* amorphous InGaZnO4 generated with a cooling rate of 270 K/ps, 24 In atoms, defect-free, quenched sample 5: r²SCAN (remark: not checked against measurements; a learned potential made the glass) mean initial-state In 1s BE shift of the 14 atoms with 5 O nearest neighbors (vs. the overall In mean) 0.03 eV, mean initial-state In 1s BE shift of the 9 atoms with 6 O nearest neighbors (vs. the overall In mean) -0.02 eV